First-principles data

LDA predicts that the monoclinic SnHfSe$_2$Te$_2$(100) surface in C2/m (12.5 Å thin film) has an electron work function of 5.62 eV.
PBEsol predicts that the (11$\bar{2}$0) face of hexagonal uranium copper germanide (UCuGe) in P$\bar{6}$m2 (8.2 Å thin film) has an electron work function of 3.88 eV.
PBEsol gives the tetragonal Yb-Au compound YbAu$_2$(110) surface in I4/mmm (12.9 Å thin film) an electron work function of 3.51 eV.
PBEsol predicts that the (110) surface of Y3AgCu2 in P4/mmm (9.8 Å film) has an electron work function of 3.32 eV.
r²SCAN predicts that the tetragonal HgTl$_2$SiTe$_4$(001) surface in I$\bar{4}$2m (14.0 Å thin film) has an electron work function of 5.28 eV.
PBEsol gives the (010) surface of La3Al3Si in Imm2 (6.6 Å film) an electron work function of 3.27 eV.
PBEsol gives the (10$\bar{1}$0) face of trigonal magnesium iridium antimonide (Mg$_2$Ir$_3$Sb) in P$\bar{3}$m1 (15.3 Å thin film) an electron work function of 4.19 eV.
PBEsol gives the tetragonal Mo-Ni compound Mo$_2$Ni(101) surface in I4/mcm (3.7 Å thin film) an electron work function of 4.56 eV.
rev-vdW-DF2 gives the (010) face of monoclinic iridium aluminum germanide (Ir$_2$Al$_8$Ge) in C2/m (14.2 Å thin film) an electron work function of 4.43 eV.
HSE06 predicts that the monoclinic Cu-In compound CuIn$_3$(010) surface in P2$_1$/m (15.8 Å thin film) has an electron work function of 4.10 eV.
r²SCAN gives the tetragonal La-Au-Ga-Sn compound LaAu$_2$GaSn(100) surface in P4/nmm (9.1 Å thin film) an electron work function of 4.10 eV.
PBEsol gives the (001) surface of Ti2Cr2C3 in C2/m (9.6 Å film) an electron work function of 4.21 eV.
r2SCAN+rVV10 predicts that the rhombohedral Sc-Co-Cu compound Sc$_4$Co$_2$Cu(0001) surface in R$\bar{3}$m (7.0 Å thin film) has an electron work function of 2.91 eV.
r²SCAN gives the tetragonal V-Cr-Mn compound V$_4$CrMn(110) surface in P4/mmm (6.1 Å thin film) an electron work function of 4.82 eV.
PBEsol predicts that the tetragonal Nb-Pd-Ga compound NbPdGa(110) surface in I4mm (6.1 Å thin film) has an electron work function of 4.33 eV.
PBEsol gives the tetragonal Y-Sc-Ir compound YSc$_4$Ir$_5$(110) surface in P4/mmm (9.1 Å thin film) an electron work function of 4.08 eV.
r²SCAN predicts that the orthorhombic Ag-Cu-Zn compound Ag$_2$CuZn$_3$(010) surface in Cmmm (6.3 Å thin film) has an electron work function of 4.52 eV.
PBEsol gives the monoclinic ZrHf$_4$C$_2$N$_3$(100) surface in C2/m (14.0 Å thin film) an electron work function of 3.80 eV.
LDA gives the monoclinic Ti-Cu-Al compound Ti$_3$Cu$_2$Al$_4$(001) surface in C2/m (13.5 Å thin film) an electron work function of 4.11 eV.
HSE06 gives the (001) surface of MnP-type NiSi in Pnma (13.8 Å film) an electron work function of 4.51 eV. In the lab, NiSi (Pnma) shows a work function of 4.84 eV.
r²SCAN gives the (100) surface of LuFe4Ge2 in P42/mnm (7.0 Å film) (remark: doubtful) an electron work function of 4.57 eV.
PBEsol predicts that the tetragonal Cu-Ga-Al compound CuGaAl(100) surface in P4/nmm (22.4 Å thin film) has an electron work function of 4.56 eV.
HSE06 gives a (110)-oriented slab of Sc$_5$GeS$_4$ (around 12 Å thick, {210} surface in the parent cubic setting, substitutional Y on the outermost Sc sites) an electron work function of 2.06 eV.
HSEsol predicts that the (100) face of tetragonal strontium palladium silicide (SrPdSi$_3$) in I4mm (4.3 Å thin film) (remark: doubtful) has an electron work function of 3.90 eV.